First-principles data

Calculations on a pair made of Pt at a substitutional site and Al at a substitutional site (Pt(Si)–Al(Si)) in Si (charge 0, spin 1/2, about C1 symmetry, nucleus: Si with 4 Si at 2.34 to 2.35 Å, 6.12 Å from the atom with the most spin, mean of 2 alike) with PBEsol on HSE06 geometries (remark: the isotropic part lacks core polarization) yield a ²⁹Si a_iso of -19.6 MHz and a ²⁹Si anisotropic hyperfine parameter b (with A∥ = a + 2b) of -4.15 MHz.